Simulation summary

| Crystal | Symmetry | Functional | Modulus of elasticity in shear [GPa] | Elastic modulus [GPa] |
|---|---|---|---|---|
| Ca2MnSnO6 | P21/c, #14 | r²SCAN+U | 98 | 248 |
| Mn5Pt5Sb4 | I-4, #82 | r2SCAN | 22 | 62 |
| MgPtZn2 | I4/mmm | PBEsol | 53 | 138 |
| GdAg7ZnSn3Te4Se8 | P1 | r²SCAN+rVV10 | 11 | 30 |